Simulation summary

Compound, Space group, System, Method, Remark, Result
NaMn5S8, P1, -, r²SCAN shifted to the HSE06 gap, -, principal refractive index at 589 nm (axis inclined 49° to c) 2.37; real part of the refractive index at 589 nm with the electric field 31° off the b axis 3.56; principal refractive index at 589 nm (axis inclined 42° to c) 3.77
CrNi6Ir, I4/mmm, 193Ir Mössbauer spectrum, DFT-r2SCAN, -, QS(Ir) -1.82 mm/s; zz component of the Ir electric-field-gradient tensor in its principal axis system -11.8 ×10²¹ V/m²; EFG asymmetry (Ir) 0.00
LiAgIrF6, C2/c, -, DFT-r2SCAN, -, zz component of the Ir electric-field-gradient tensor in its principal axis system -39.8 ×10²¹ V/m²; EFG asymmetry (Ir) 0.12; modulus of the iridium nuclear quadrupole coupling e²Qq/h 784 MHz; highest NQR transition frequency for Ir 393 MHz
Cs3Ca2Cl6, I4/mmm, -, DFT-HSE06, -, theoretical E_gap 1.59 eV
CrRh5As, P4/mmm, -, r²SCAN + spin-orbit coupling, -, chromium orbital moment m_orb for S ∥ c 0.014 μ_B; orbital magnetic moment of chromium with spins along the a axis 0.019 μ_B
Bi2IrO6, P42/mnm, -, DFT-r2SCAN, -, zz component of the Ir electric-field-gradient tensor in its principal axis system 17.4 ×10²¹ V/m²; EFG asymmetry (Ir) 0.10
wolframite InNbO4, -, "point defect Cl_O, Wyckoff position 4g (0.24, 0.12, 0.6), chemical potential limit giving the lowest defect formation energy", r²SCAN with HSE06 band edges, -, ΔEf(q = +1) with the Fermi energy at the VBM -1.64 eV
RbHgBrF2, P2_1/m, -, r²SCAN+rVV10, -, zz component of the Hg electric-field-gradient tensor in its principal axis system -26.7 ×10²¹ V/m²; EFG asymmetry (Hg) 0.89
cubic CoAl2O4 (111)/trigonal GeO2 (10-10), -, -, r²SCAN+rVV10, -, ideal work of separation 1.30 J m⁻²; smallest cross-interface atomic separation 1.72 Å; interface dipole barrier -0.12 eV
PbTmInBr6, P-31c, -, DFT-HSE06, 4f levels left out, theoretical energy gap including spin-orbit interaction 3.10 eV; theoretical SOC-corrected minimum direct gap 3.12 eV
Heusler LiAg2In, Fm-3m, valence-band holes, HSE06 + spin-orbit coupling, -, S at carrier concentration 1e+18 cm⁻³ and T = 300 K 0 μV K⁻¹; S at carrier concentration 1e+19 cm⁻³ and T = 300 K 0 μV K⁻¹; S at carrier concentration 1e+20 cm⁻³ and T = 300 K 0 μV K⁻¹; S at carrier concentration 1e+21 cm⁻³ and T = 300 K 0 μV K⁻¹
PdPt6Cu5, P2/m, -, DFT-r2SCAN, -, EFG asymmetry (Pd) 0.96
Nb3RuIr2, Cmmm, -, DFT-r2SCAN, -, zz component of the Ir electric-field-gradient tensor in its principal axis system 9.24 ×10²¹ V/m²; EFG asymmetry (Ir) 0.00
CuCdAlS3, Cm, -, DFT-r2SCAN, -, 1D u_rms(Cu) at 298 K 0.132 Å; 1D u_rms(Cd) at 298 K 0.120 Å; 1D u_rms(Al) at 298 K 0.094 Å; 1D u_rms(S) at 298 K 0.098 Å
Al0.9375In0.0625N/In0.25Al0.5625Ga0.1875N heterojunction (substrate: GaN(0001)), -, -, HSE06 + spin-orbit coupling, this method failed a lab check: barrier for holes, valence band lineup (Al0.9375In0.0625N measured from In0.25Al0.5625Ga0.1875N) -0.329 eV
Dy2OS2, P21/c, "S on O's site, in the growth that favours it most", r²SCAN with HSE06 band edges, -, ΔEf(q = +2) with the Fermi energy at the VBM 0.33 eV